Computed values

InIrY3 in Fmmm by r2SCAN -> formation enthalpy -0.66 eV/atom
PbSb4S7 in P21/m by r2SCAN+rVV10 -> energy above the ground-state hull 9 meV/atom, crystal binding energy relative to isolated atoms 3.36 eV/atom, density ρ 5.08 g/cm³, ΔE_f with SOC -0.348 eV/atom
UNaKF6 in P-3 by r2SCAN+U shifted to the HSE06 gap -> ordinary refractive index at 589 nm 1.52, refractive index along the c axis at 589 nm 1.54
V4Ru5Ga in P4/mmm by r2SCAN -> Bader volume averaged over V sites 9.2 Å3, Bader volume averaged over Ru sites 17.2 Å3, Bader volume averaged over Ga sites 11.3 Å3